TiIr2Ni [I-4m2] by GAM -> formation enthalpy -0.39 eV per atom
C8H18N2Se4 [C2/m] by optB88-vdW (remark: doubtful: it includes the strain energy of another functional's geometry) -> formation enthalpy -0.06 eV per atom
CaPbHgO2Cl2 [Cm] by MACE-MPA-0 (machine-learned potential) -> formation enthalpy -1.64 eV per atom
Cd2Ti2SnO8 [C2/m] by HSE06 -> formation enthalpy -2.21 eV per atom
Sr2SnP2 [Immm] by HSE06 (remark: doubtful: it includes the strain energy of another functional's geometry) -> formation enthalpy -0.80 eV per atom
TaV2Ti2Si10 [I4/mmm] by PBEsol -> formation enthalpy -0.49 eV per atom
W2Mo5 [I4/mmm] by SevenNet-l3i5 (machine-learned potential) -> formation enthalpy -0.03 eV per atom
Mo2RhS2Se4 [P3m1] by r²SCAN+rVV10 -> formation enthalpy -0.55 eV per atom
PbHgSSe [P3m1] by PBEsol -> formation enthalpy -0.21 eV per atom
Rh4NiSi2 [R-3m] by MACE-MPA-0 (machine-learned potential) -> formation enthalpy -0.61 eV per atom
GeSnPAs [I2_12_12_1] by r2SCAN (remark: doubtful: it includes the strain energy of another functional's geometry) -> formation enthalpy 0.18 eV per atom
ZrGaZn2 [I4/mmm] by MS1 (remark: doubtful: it includes the strain energy of another functional's geometry) -> formation enthalpy -0.26 eV per atom
CsCdCO3H [P-6m2] by SevenNet-0+D3(BJ) (machine-learned potential) (remark: doubtful: it relaxed to a cell whose proportions differ from the given one's by over 8%) -> formation enthalpy -1.12 eV per atom
FeCu3 [Cmcm] by PBEsol -> formation enthalpy 0.19 eV per atom
SnC2N2Te2 [P-1] by HSE06 (remark: doubtful: it includes the strain energy of another functional's geometry) -> formation enthalpy 0.42 eV per atom
MgHg3S2TeSe [Pm] by LAK (remark: doubtful: it includes the strain energy of another functional's geometry) -> formation enthalpy -0.34 eV per atom
Al3AsS3 [Cm] by HSE06 -> formation enthalpy -1.00 eV per atom
LiNaSO4 [I-4] by RPA@r²SCAN (remark: doubtful: it includes the strain energy of another functional's geometry) -> formation enthalpy -2.02 eV per atom
rhombohedral aluminum carbide by SCAN (remark: doubtful: it includes the strain energy of another functional's geometry) -> formation enthalpy -0.28 eV per atom; vs experiment: formation enthalpy -51.6 kcal/mol (298 K)
Sr3ZnO4 [Pm-3m] by TM -> formation enthalpy -2.29 eV per atom
Ta2TiSiC4 [P3m1] by r2SCAN -> formation enthalpy -0.18 eV per atom
Rb2CsNbO4 [Ama2] by LDA (remark: doubtful: it includes the strain energy of another functional's geometry) -> formation enthalpy -2.47 eV per atom
SiSbTe3 [P1] by PET-OMat-S (machine-learned potential) (remark: doubtful: it includes the strain energy of another functional's geometry) -> formation enthalpy -0.01 eV per atom
Na2HgSiSe3Te [Cm] by HSE06 (remark: doubtful: it includes the strain energy of another functional's geometry) -> formation enthalpy -0.69 eV per atom
LaY3Si4 [Cm], Cm order with 44% unlike pairs by PBEsol -> formation enthalpy -0.85 eV per atom
Fe2PtNi4 [Imm2] by PBEsol -> formation enthalpy -0.06 eV per atom
Y2Cu2S5 [P4_2/m] by HSE06 -> formation enthalpy -1.24 eV per atom
K2ThF6 [P-62m] by mBEEF (remark: doubtful: it includes the strain energy of another functional's geometry) -> formation enthalpy -3.85 eV per atom
ZnSn3O4 [P4mm] by N12 (remark: doubtful: it includes the strain energy of another functional's geometry) -> formation enthalpy -1.24 eV per atom
Cd3Hg5S4Se4 [P3m1] by MACE-MPA-0 (machine-learned potential) -> formation enthalpy -0.34 eV per atom
Fe3Co2Pt [P-3m1] by AM05 (remark: doubtful: it includes the strain energy of another functional's geometry) -> formation enthalpy 0.01 eV per atom
Sr6CTeCl6 [P4/mmm] by PET-OMat-S (machine-learned potential) -> formation enthalpy -1.83 eV per atom